tetragonal Sc₆HfAl [No. 123] was studied in r²SCAN, where its density of states at the Fermi energy equals 1.01 per eV per atom. Within r²SCAN, TiCrGaC [P-3m1] is found to have a density of states at the Fermi energy of 0.37 per eV per atom. Within r²SCAN, monoclinic Zr₈C₂O [No. 12] is found to have a density of states at the Fermi energy of 0.48 per eV per atom. orthorhombic BaRhIn₄ [No. 51] was studied in r²SCAN, where its density of states at the Fermi energy equals 0.29 per eV per atom. Within r²SCAN, rhombohedral LaMgAg₄Al₂ [No. 166] is found to have a density of states at the Fermi energy of 0.49 per eV per atom. monoclinic Pd₂Pt₄Ag [No. 12] was studied in r²SCAN, where its density of states at the Fermi energy equals 1.39 per eV per atom. monoclinic Zr₄PS₅ [No. 12] was studied in r²SCAN, where its density of states at the Fermi energy equals 0.39 per eV per atom. Within r2SCAN+rVV10, monoclinic AuNb₂Te₄ [No. 12] is found to have a density of states at the Fermi energy of 0.57 per eV per atom. orthorhombic Sc₅TiPt₆ [No. 71] was studied in r²SCAN, where its density of states at the Fermi energy equals 0.70 per eV per atom. Hf6PdCu [I4/mmm] was studied in r²SCAN, where its density of states at the Fermi energy equals 0.75 per eV per atom. orthorhombic PtTe [No. 63] was studied in r²SCAN, where its density of states at the Fermi energy equals 0.38 per eV per atom. rock-salt EuS [Fm-3m] was studied in r2SCAN+rVV10, where its density of states at the Fermi energy equals 0.38 per eV per atom. Within r2SCAN+U, CeU4O10 [R-3m] is found to have a density of states at the Fermi energy of 0.43 per eV per atom. monoclinic Pd₃Cu₂Au₈ [No. 10] was studied in r²SCAN, where its density of states at the Fermi energy equals 0.31 per eV per atom. Within r²SCAN, rhombohedral EuY₂Cu₂Al₇ [No. 166] is found to have a density of states at the Fermi energy of 0.50 per eV per atom. monoclinic NbNiS₂ [No. 14] was studied in r2SCAN+rVV10, where its density of states at the Fermi energy equals 0.16 per eV per atom.